Calculated properties

Within r²SCAN, the (2 1 0) MgCdSeS surface (space group Pna2_1) is found to have a surface formation energy of 0.45 J/m^2.
VBe8Si7As12P4 (space group P1) was studied in r²SCAN (remark: the magnetic order is undecided), where its site magnetic moment (max.) equals 1.03 Bohr magnetons and its saturation magnetisation μ_0M_s equals 0.02 T.
Pd3Sn2Sb (space group Cmcm) was studied in r2SCAN+rVV10, where its net spin moment equals 0.00 μ_B/atom.
Within r²SCAN, interstitial Cl in La2MgNbO6 (space group P21/c) (remark: with one O atom pushed out of its site) is found to have a change in cell volume induced by one extra chlorine atom of 20.9 Å3.
Ba8La15RhO32 (space group R-3m) was studied in HSE, where its ρ_calc equals 5.66 g/cm3 and its formation energy with respect to competing phases equals 41 meV atom⁻¹.
the (1 0 1) Ti5Te surface (space group C2/m) was studied in GGA-PBEsol, where its surface formation energy equals 1.56 J/m^2.
the (0 1 0) Ba2LaInSe5 surface (space group Cmc2_1) was studied in r2SCAN+rVV10, where its surface formation energy equals 0.53 J/m^2.
Within r2SCAN+rVV10, Tl2Mo2TeO9 (space group C2/c) is found to have a ρ_calc of 6.59 g/cm3, a formation energy with respect to competing phases of 5 meV atom⁻¹ and a cohesive energy of 4.90 eV atom⁻¹.